First-principles data

Formula  Case  Method  Remark  Strongest-binding-site segregation energy, relative to the most stable site in bulk Ir (negative if bound) [eV]
Ti at the Σ9 (221)[1-10] symmetric tilt grain boundary in fcc Ir  areal solute density 1.13 atoms/nm²  RPBE  the same calculation in r2SCAN missed its lab check  -0.21